Computed values

Calculations on the bond scission of adsorbed CCCHO that gives CHCC* and O* on molybdenum (111) with harmonic transition-state theory on r2SCAN+rVV10//rev-vdW-DF2 (remark: the same calculation in rev-vdW-DF2 missed its lab check on barriers) yield a log₁₀ of the forward rate constant k_f (s⁻¹) at 200 °C of 7.7, a log₁₀ of the forward rate constant k_f (s⁻¹) at 300 °C of 8.7, a log₁₀ of the forward rate constant k_f (s⁻¹) at 400 °C of 9.4 and a log10 of the backward rate constant in site⁻¹ s⁻¹ at 300 °C and unit coverages of -0.6.

With harmonic transition-state theory on optB88-vdW//rev-vdW-DF2, we obtain for the reaction Ru(CH2CHCH2)2(cod)* → Ru(CH2CHCH2)(CH2CCH2)(cod)* + H* on Ru(0001) (cod: 1,5-cyclooctadiene) (remark: the same calculation in rev-vdW-DF2 missed its lab check on barriers; it probably has a faster way to split) a log₁₀ of the forward rate constant k_f (s⁻¹) at 200 °C of 10.1, a log₁₀ of the forward rate constant k_f (s⁻¹) at 300 °C of 10.6, a log₁₀ of the forward rate constant k_f (s⁻¹) at 400 °C of 11.0 and a log10 of the reactive sticking coefficient at 300 °C of 0.0.

With harmonic transition-state theory on rev-vdW-DF2, we obtain for the reaction SiH2Cl2* → SiH2Cl* + Cl* on Rh(211) (remark: this method missed its lab check on barriers; it probably has a faster way to split; the saddle is mainly another motion than the bond's breaking; further bonds break past the saddle) a log₁₀ of the forward rate constant k_f (s⁻¹) at 200 °C of 12.2, a log₁₀ of the forward rate constant k_f (s⁻¹) at 300 °C of 12.3, a log₁₀ of the forward rate constant k_f (s⁻¹) at 400 °C of 12.3 and a log10 of the reactive sticking coefficient at 300 °C of 0.0.